First-principles data

Calculations on In3BN4 (space group #215) with r²SCAN (remark: doubtful: it includes the strain energy of another functional's geometry) yield an energy of mixing from BN and InN in the F-43m structure of 327.9 meV/atom.
Calculations on InB3N4 (space group #215) with r²SCAN (remark: doubtful: it includes the strain energy of another functional's geometry) yield an energy of mixing from BN and InN in the F-43m structure of 744.0 meV/atom.